DFT results

We ran PBEsol on TiNiGe2 (Pmn21) and found that its formation enthalpy is -0.40 eV atom⁻¹.
We ran MACE-MPA-0 (machine-learned potential) on a sheet of VCrCl6 and found that its formation enthalpy is -1.32 eV atom⁻¹.